Within r2SCAN, Pt_Al in corundum (Al2O3) is found to have a r_min(Pt–O), charge state q = +2 of 1.93 angstrom, a magnitude of the Pt displacement from its lattice site for defect charge +2 of 0.08 angstrom, a r_min(Pt–O), charge state q = +1 of 2.00 angstrom, a magnitude of the Pt displacement from its lattice site for defect charge +1 of 0.07 angstrom, a r_min(Pt–O), charge state q = 0 of 2.01 angstrom and a magnitude of the Pt displacement from its lattice site for defect charge 0 of 0.02 angstrom.
Within HSE06, Pt on Ti's site in rutile TiO2 [P42/mnm] is found to have a r_min(Pt–O), charge state q = +2 of 1.93 angstrom, a magnitude of the Pt displacement from its lattice site for defect charge +2 of 0.00 angstrom, a r_min(Pt–O), charge state q = +1 of 1.92 angstrom, a magnitude of the Pt displacement from its lattice site for defect charge +1 of 0.00 angstrom, a r_min(Pt–O), charge state q = 0 of 1.98 angstrom and a magnitude of the Pt displacement from its lattice site for defect charge 0 of 0.01 angstrom.
Within DD-RSH-CAM, Pt_Zr in tetragonal ZrO2 is found to have a r_min(Pt–O), charge state q = +6 of 1.92 angstrom, a magnitude of the Pt displacement from its lattice site for defect charge +6 of 0.37 angstrom, a r_min(Pt–O), charge state q = +5 of 1.92 angstrom, a magnitude of the Pt displacement from its lattice site for defect charge +5 of 0.39 angstrom, a r_min(Pt–O), charge state q = +4 of 1.92 angstrom and a magnitude of the Pt displacement from its lattice site for defect charge +4 of 0.40 angstrom.
Within DD-RSH-CAM, Pt_In in ZnInGaO4 [R3m] (remark: this charge state isn't settled) is found to have a r_min(Pt–O), charge state q = +3 of 1.98 angstrom, a magnitude of the Pt displacement from its lattice site for defect charge +3 of 0.05 angstrom, a r_min(Pt–O), charge state q = +1 of 2.03 angstrom, a magnitude of the Pt displacement from its lattice site for defect charge +1 of 0.00 angstrom, a r_min(Pt–O), charge state q = 0 of 2.06 angstrom and a magnitude of the Pt displacement from its lattice site for defect charge 0 of 0.02 angstrom.